Calculated properties

r²SCAN run on V-Mo-Cr compound V₈Mo₄Cr [C2/m] finished: a-axis lattice constant = 9.031 Å, b lattice parameter = 4.306 Å, unit cell dimension c = 9.793 Å, density ρ = 7.827 g/cm3, average nearest-neighbor distance ⟨dNN⟩ = 2.549 Å, β angle of the conventional unit cell = 110.0 degrees
r²SCAN run on Hf-Co-Zn compound Hf₄CoZn [P4/mmm] finished: density of states within about 0.4 eV of the Fermi energy = 0.627 states/eV per atom, spin polarisation in the vicinity of the Fermi level = -4.46 %, Voigt–Reuss–Hill shear modulus = 66.01 GPa, isotropic Young's modulus in the Voigt–Reuss–Hill (VRH) scheme = 168.2 GPa, c11 = 223.4 GPa, c12 = 59.43 GPa
PBEsol run on ScPdAuAg [I-4m2] finished: wavenumber of the lowest-lying optical phonon at the Brillouin zone centre (negative if imaginary) = 106.4 cm-1
r²SCAN run on Nb₃Ti₃Ge₂Si [P-62m] finished: formation energy = -0.66 eV atom⁻¹
PBEsol run on CuBC₄N₄ [P-43m], platinum substitutional on copper (PtCu), on 1 of 4 sublattice sites finished: average bond length at the dopant site (4 nearest neighbors) = 2.033 Å, ΔV_atom/V_atom = 0.728 %
SCAN+rVV10 run on Mn₅B₂Ga [I4/mcm] finished: density of states within about 0.4 eV of the Fermi energy = 0.482 states/eV per atom, spin polarisation in the vicinity of the Fermi level = -5.12 %, maximum spin magnetic moment on a single atom = 2.857 μB
optB88-vdW run on Ag₂HfCl₆ (silver hafnium chloride) [P-31m], sheet, number of layers: 2 finished: IP = 7.16 eV
r²SCAN+D3(BJ)-ATM run on Zr2Sn [P63/mmc], (10-10) surface, 8.7 Å film finished: surface energy σ = 1.91 J/m^2